Simulation summary

As4Ba2Pd3Pt [P-4m2] was studied in r2SCAN meta-GGA, where its interband part of Im ε(ω) at a photon energy of 3 eV equals 7.6 and its interband part of Im ε(ω) at a photon energy of 5 eV equals 7.3.